When an In atom (bonded to 5 O; 3.96 Å from the defect) at interstitial H (charge -1; as H on metal; nearest metals Zn at 1.6 Å, Zn at 1.9 Å, In at 2.7 Å, Zn at 2.9 Å and Zn at 2.9 Å) in amorphous In-Zn oxide (In:Zn = 1:3) is calculated with LAK on r2SCAN geometries (remark: such values missed their lab check, which had only other elements; a learned potential made the glass; usually not the lowest form at this charge; includes a lasting rearrangement of the glass), the C_Q(¹¹⁵In) is -116 MHz.
When an In atom (bonded to 5 O; 2.70 Å from the defect) at interstitial H (charge +1; as a hydroxyl; nearest metals Zn at 2.5 Å, In at 2.6 Å, In at 2.7 Å, In at 2.9 Å and In at 3.2 Å) in a-In–Ga–Zn–O with cation ratio In:Ga:Zn = 2:1:1 is calculated with r²SCAN (remark: such values missed their lab check, which had only other elements; a learned potential made the glass), the C_Q(¹¹⁵In) is 244 MHz and the EFG asymmetry parameter η is 0.79.
When an In atom (with a share of the trapped electrons; neighbours O at 2.11, 2.16, 2.25 and 2.41 Å; nearest metal In at 2.87 Å; 3.38 Å from the defect) at interstitial H (charge -1; as a hydroxyl; nearest metals Zn at 2.6 Å, In at 2.8 Å, In at 2.9 Å, In at 3.1 Å and In at 3.1 Å) in amorphous In-Ga-Zn oxide (In:Ga:Zn = 5:1:3) is calculated with HSE06 on r2SCAN geometries (remark: such values missed their lab check, which had only other elements; a learned potential made the glass; metals trap two of the electrons, and in HSE06 such forms are almost never as stable as charge +1; includes a lasting rearrangement of the glass; the sign means little, as η is near 1), the C_Q(¹¹⁵In) is 218 MHz and the EFG asymmetry parameter η is 0.98.
We ran LAK on r2SCAN geometries on an In atom (bonded to 6 O at 2.04 to 2.33 Å) in a-In–Ga–Zn–O with cation ratio In:Ga:Zn = 4:1:1 (defect-free, quenched sample 2) (remark: such values missed their lab check, which had only other elements; a learned potential made the glass; the sign means little, as η is near 1) and found that its C_Q(¹¹⁵In) is -143 MHz.
When an In atom (bonded to 5 O at 2.12 to 2.28 Å) in amorphous indium-zinc oxide (5:1 In:Zn) (defect-free, quenched sample 1) is calculated with LAK on r2SCAN geometries (remark: such values missed their lab check, which had only other elements; a learned potential made the glass; the sign means little, as η is near 1), the C_Q(¹¹⁵In) is -182 MHz.
We ran LAK on r2SCAN geometries on an In atom (bonded to 6 O; 3.88 Å from the defect) at an O vacancy (charge 0; the missing O was bonded to 2 In and 1 Ga; nearest metals Ga at 1.6 Å, In at 2.0 Å, In at 2.2 Å, Ga at 3.0 Å and In at 3.5 Å) in amorphous indium-gallium oxide (3:1 In:Ga) (remark: such values missed their lab check, which had only other elements; a learned potential made the glass) and found that its C_Q(¹¹⁵In) is -101 MHz.
We ran LAK on r2SCAN geometries on an In atom (bonded to 6 O; 2.77 Å from the defect) at interstitial H (charge -1; as a hydroxyl; nearest metals Ga at 2.5 Å, Zn at 2.7 Å, In at 2.8 Å, Ga at 3.4 Å and Zn at 3.6 Å) in amorphous In-Ga-Zn oxide (In:Ga:Zn = 1:1:4) (remark: such values missed their lab check, which had only other elements; a learned potential made the glass; metals trap two of the electrons, and in HSE06 such forms are almost never as stable as charge +1; includes a lasting rearrangement of the glass) and found that its C_Q(¹¹⁵In) is -208 MHz.
When an In atom (with a share of the trapped electrons; neighbours O at 2.14, 2.22 and 2.39 Å; nearest metal Ga at 3.22 Å; 4.11 Å from the defect) at interstitial H (charge -1; as a hydroxyl; nearest metals Ga at 2.3 Å, Ga at 2.5 Å, In at 2.7 Å, In at 2.9 Å and Ga at 2.9 Å) in amorphous InGaZnO$_{4}$ generated with a cooling rate of 3 K/ps is calculated with HSE06 on r2SCAN geometries (remark: such values missed their lab check, which had only other elements; a learned potential made the glass; it may ionize in a larger cell; metals trap two of the electrons, and in HSE06 such forms are almost never as stable as charge +1; includes a lasting rearrangement of the glass; the sign means little, as η is near 1), the C_Q(¹¹⁵In) is 263 MHz and the EFG asymmetry parameter η is 0.96.
When an In atom (bonded to 5 O; 3.60 Å from the defect) at an O vacancy (charge 0; the missing O was bonded to 1 In and 2 Ga; nearest metals Ga at 2.0 Å, In at 2.1 Å, Ga at 2.3 Å, In at 2.4 Å and In at 3.2 Å) in amorphous indium-gallium oxide (2:1 In:Ga) is calculated with HSE06 on r2SCAN geometries (remark: such values missed their lab check, which had only other elements; a learned potential made the glass), the C_Q(¹¹⁵In) is 171 MHz.
We ran HSE06 on r2SCAN geometries on an In atom (bonded to 5 O at 2.05 to 2.29 Å) in a-In–Ga–Zn–O with cation ratio In:Ga:Zn = 3:1:1 (defect-free, quenched sample 1) (remark: such values missed their lab check, which had only other elements; a learned potential made the glass) and found that its C_Q(¹¹⁵In) is 161 MHz.
We ran HSE06 on r2SCAN geometries on an In atom (bonded to 5 O; to 6 O without the defect; 3.66 Å from the defect) at an O vacancy (charge +2; the missing O was bonded to 1 Ga and 3 Zn; nearest metals Zn at 2.2 Å, Zn at 2.4 Å, Ga at 2.7 Å, Zn at 2.9 Å and In at 3.5 Å) in a-In–Ga–Zn–O with cation ratio In:Ga:Zn = 1:2:1 (remark: such values missed their lab check, which had only other elements; a learned potential made the glass; the sign means little, as η is near 1) and found that its C_Q(¹¹⁵In) is -165 MHz.
When an In atom (bonded to 6 O at 2.07 to 2.30 Å) in amorphous indium-gallium oxide (1:1 In:Ga) (defect-free, quenched sample 2) is calculated with r²SCAN (remark: such values missed their lab check, which had only other elements; a learned potential made the glass), the C_Q(¹¹⁵In) is -269 MHz and the EFG asymmetry parameter η is 0.48.